First-principles data

| compound | space group | functional | remark | κ$_{lat}$ anisotropy ratio (max/min) at 600 K from BTE calculations using r2SCAN with a Hubbard U correction | smallest principal value of the lattice thermal conductivity tensor at 600 K from the Boltzmann transport equation with r²SCAN+U [W m⁻¹ K⁻¹] | r2SCAN+U direction-averaged lattice thermal conductivity κ$_L$ at 600 K [W m⁻¹ K⁻¹] |
|---|---|---|---|---|---|---|
| VP$_2$O$_7$ | No. 15 | Boltzmann equation in r²SCAN+U | without scattering by spins | 1.28 | 3.58 | 3.93 |